{"formula": "ordered PbMgSe₀.₅Te₁.₅", "sg": "P4̄m2, #115", "xc": "HSE06", "volume [Å³ per atom]": 37.7}
{"formula": "Ag2HgSiS4", "sg": "Pmn21", "xc": "MGGAC", "electron effective mass [electron masses]": 0.25}
{"formula": "SrCo3B", "sg": "Imma", "xc": "r2SCAN", "bulk modulus [GPa]": 93}
{"formula": "Co₂PtNi₃", "sg": "R3̄m, #166", "xc": "r2SCAN", "density of states within about 0.4 eV of the Fermi level [states/eV per atom]": 1.004, "spin polarisation near the Fermi level [%]": -71.25, "largest spin moment on one atom [μB]": 2.033}
{"formula": "Li2HgGeS3Se", "sg": "Cm", "xc": "PBEsol", "volume [Å³ per atom]": 21.9}
{"formula": "BaZrSe₃", "sg": "I4/mcm, #140", "xc": "RS-DDH", "computed smallest direct gap [eV]": 1.203}
{"formula": "L12 FePt3", "sg": "Pm-3m", "case": "+1.6% biaxial strain in the (001) plane, other dimensions held", "xc": "SevenNet-0 (machine-learned potential)", "remark": "not the ground state", "energy relative to the unstrained cell [meV/atom]": 11.99, "mean in-plane stress, positive in tension [GPa]": 7.814}
{"formula": "Na₂TlInBr₄", "sg": "P2/m, #10", "case": "ordered, space group P2/m, 62% unlike pairs", "xc": "HSE06", "remark": "doubtful: it includes the strain energy of another functional's geometry", "energy relative to the P2/m order with 46% unlike pairs [meV/atom]": 35.86}